Crystal & Case & Theory & Remark & Relaxed depth of the Ne that stays (below the host's highest atom, negative above it) [Å] & Distance from the Ne that stays to the nearest Si atom (after relaxing) [Å] & Number of the slab's bonds left broken (between the atoms that remain, after relaxing) & Number of new bonds in the slab (between the atoms that remain, after relaxing) \\
\hline
F/Si(100)-(2×1) (two F per dimer, one on each atom) & one impact of a neutral 25 eV Ne atom, normal incidence, impact parameter 1.31 Å to Si (2.5 Å below the top) and 0.63 Å to another Si (3.9 Å below the top), slab at 0 K & r2SCAN molecular dynamics & not checked against measurements; not converged with the k-mesh; one trajectory, not a mean & 2.9 & 2.67 & 2 & 0.00 \\